DFT results

- ScAl in Pm-3m, Ge migration by the vacancy mechanism, starting from Ge on Sc's site and a vacancy of Sc, whose lowest pair has Ge moved to Al's site, rich limits set by the pure elements or spontaneous vacancies, ignoring other compounds: RPBE on r2SCAN geometries (remark: the same calculation in r2SCAN missed its lab check; an upper bound; diffusion in real samples may be far faster) Q with thermal equilibrium vacancies (Sc-rich limit) 1.77 eV, Q with thermal equilibrium vacancies (Al-rich limit) 0.91 eV